{"formula": "GeSi₄C₅", "sg": "P2₁, No. 4", "case": "(001) face", "xc": "DFT-r2SCAN", "specific surface energy [J/m2]": 2.70}
{"formula": "AsSe2", "sg": "C2", "xc": "r2SCAN, without spin-orbit coupling, averaged at 300 K, over all directions", "mean hole effective mass m_h* [m_0]": 0.33}
{"formula": "Zn₂SnSiP₄", "sg": "I4̄, No. 82", "xc": "DFT-r2SCAN", "volume [A^3/atom]": 20.7}
{"formula": "BaHf₄N₆", "sg": "P2/m, No. 10", "xc": "DFT-r2SCAN", "formation energy per atom [eV atom⁻¹]": -1.78}